Simulation summary

Q: What does DD-PBE0 on r2SCAN geometries give for an extra Ru atom in amorphous Ta2O5 (Fermi level at mid-gap) (remark: not checked against measurements; a learned potential made the glass)?
A: The thermodynamically stable charge state is 3 e.

Task: estimate the r2SCAN ΔSCF on r2SCAN+rVV10 geometries result for an F atom (bonded to C; one of 3 alike) of intact adsorbed CF3COOH on adsorbate-free Mo(110) (coverage = 0.89/nm2) (remark: not checked against measurements).
Answer: F 1s BE shift (after adding the work function of the surface without adsorbates, reference: F attached to C in CF3COOH vapor) -2.24 eV, initial-state F 1s chemical shift referenced to C-bonded F in the free CF3COOH molecule, after adding the surface's pre-adsorption work function -0.27 eV and final-state contribution to the F 1s core-level shift relative to F bonded to C in gas-phase CF3COOH, with the work function of the adsorbate-free surface added -1.97 eV

Q: What does r2SCAN meta-GGA give for a chromium-on-aluminum substitution (Cr(Al)) in cubic AlP?
A: The number of unpaired electrons (q = +1) is 2, the number of unpaired electrons (q = 0) is 3, the number of unpaired electrons (q = -1) is 4, the local magnetic moment on the Cr atom in charge state +1, within its PAW sphere is 2.31 μ_B, the local magnetic moment on the Cr atom in charge state 0, within its PAW sphere is 2.78 μ_B and the local magnetic moment on the Cr atom in charge state -1, within its PAW sphere is 3.17 μ_B.

Q: What does harmonic transition-state theory on r2SCAN+rVV10//rev-vdW-DF2 give for the surface reaction Ta(NH2)Br2(a) → Ta(NH)Br2(a) + H(a) on the N termination of ε-TaN(10-11) (remark: the same calculation in rev-vdW-DF2 missed its lab check on barriers)?
A: The log₁₀ of the forward rate constant kf (s⁻¹) at 200 °C is 4.1, the log₁₀ of the forward rate constant kf (s⁻¹) at 300 °C is 5.6, the log₁₀ of the forward rate constant kf (s⁻¹) at 400 °C is 6.7 and the lg(k_rev/s⁻¹) at 300 °C, site-normalised, unit coverages is -8.5.

Q: What does PBE0-D3(BJ)/SMD//B3LYP-D4 give for the aqueous cleavage of the Si-N bond of Si(NH2)3-NHSiH3 (a cluster model of silicon nitride) by acetic acid (plus 3 explicit H2O, etchant conc. 1 M, proceeding associatively) (remark: this method missed its lab check)?
A: The G(INT3, adduct) − G(separated reactants) at 25 °C is -16.5 kJ/mol, the ΔG(separated reactants → adduct Int4) at 25 °C is 27.1 kJ/mol, the ΔG of the fifth intermediate (adduct) vs. separated reactants at 25 °C is 13.2 kJ/mol, the Gibbs energy of the sixth activated complex (Si-N cleavage) minus the summed Gibbs energies of the isolated reactants at 25 °C is 23.9 kJ/mol and the G_rel of the product complex (25 °C, reference: infinitely separated reactants) is -46.4 kJ/mol.

Task: estimate the r2SCAN with HSE06 band edges result for the zinc interstitial (Zn(i)) in wurtzite BeO (P63mc) (at the chemical-potential limit giving the lowest formation energy, Δμ(Zn) = 0 eV (elemental reference)) (remark: a lower state may be missing; not checked against measurements).
Answer: formation energy in the 0 charge state with the Fermi level at the valence band maximum 11.04 eV, formation energy in the -1 charge state with the Fermi level at the valence band maximum 19.94 eV and formation energy in the -2 charge state with the Fermi level at the valence band maximum 27.84 eV

Task: estimate the rev-vdW-DF2 on r2SCAN+rVV10 geometries result for one H2 molecule in HfO2 in the amorphous state (most stable site in a single supercell, center 2.41 Å from the nearest unperturbed host atom, shortest guest–host distance d(H–O) = 2.20 Å) (remark: not checked against measurements; a learned potential made the glass; for the intact gas, which may also react with the glass).
Answer: solution energy E_sol (gas-phase reference, negative = bound) 0.03 eV

Task: estimate the r2SCAN-D4//ωB97X-D3(BJ) result for Cl⁻ formation from gaseous LaCl3(NH3) by electron-induced ion-pair dissociation, leaving LaCl2(NH3)⁺ (remark: not checked against measurements).
Answer: thermochemical threshold at 0 K 7.13 eV

Task: estimate the DFT (PBEsol) result for monolayer SnS in the SnS-type structure (ε_biaxial = +2%, optimised from a polar initial guess) (remark: not checked against measurements).
Answer: a_armchair 4.170 angstrom, lattice parameter in the zigzag direction 4.126 angstrom, distance between the top and bottom atomic planes 2.77 angstrom, metal off-centring along the armchair axis 0.249 angstrom, in-plane electric polarisation (P_2D) 210 pC/m and effective charge per metal atom averaged over the polar displacement 4.5 e

Q: What does LC-ωPBE-D3(BJ)/SMD//B3LYP-D4 give for the aqueous cleavage of the Si-O bond of C6H18O3Si3 (SMILES C[Si]1(C)O[Si](C)(C)[O:2][Si:1](C)(C)O1, between its mapped atoms) by OH⁻ (plus 3 explicit H2O, etchant conc. 1 M, proceeding associatively) (remark: this method missed its lab check)?
A: The Gibbs free energy of association of the separated reactants into the reactant complex at 25 °C is 44.1 kJ/mol, the Gibbs free energy of the first transition state (Si-O bond formation) relative to the separated reactants at 25 °C is 72.9 kJ/mol, the Gibbs free energy change for forming the intermediate adduct from the separated reactants at 25 °C is 61.1 kJ/mol, the Gibbs energy at 25 °C of the second transition state, where the silicon–oxygen bond breaks, referenced to infinitely separated reactants is 71.1 kJ/mol and the G_rel of the product complex (25 °C, reference: infinitely separated reactants) is 5.1 kJ/mol.

Task: estimate the DFT (PBEsol) result for Dy/Ta co-substituted rutile TiO2 (1 Dy and 1 Ta per 8 f.u., each replacing one Ti) (stress-free monoclinic cell (Cm), most stable ordering examined, axes of the rutile prototype with a ≤ b, constant-strain values for one domain at 0 K) (remark: the same calculation in r2SCAN+rVV10 missed its lab check; a very soft mode makes the permittivity uncertain along one axis; the cell is polar, so this may be a frozen ferroelectric's response; undoped rutile TiO2 comes out much too soft).
Answer: lowest principal static dielectric constant 82.4, intermediate principal static relative permittivity 103 and highest principal value of the static permittivity tensor 397

Task: estimate the scalar-relativistic r2SCAN result for the Ti–Re pair (neutral atoms, isolated) (lowest-energy electronic state found).
Answer: energy difference ΔE between the second-lowest and lowest electronic configurations found at a separation of 0.7 Å 0.81 eV, energy difference ΔE between the second-lowest and lowest electronic configurations found at a separation of 1.6 Å 0.51 eV, energy difference ΔE between the second-lowest and lowest electronic configurations found at a separation of 1.8 Å 0.82 eV and energy difference ΔE between the second-lowest and lowest electronic configurations found at a separation of 2 Å 0.22 eV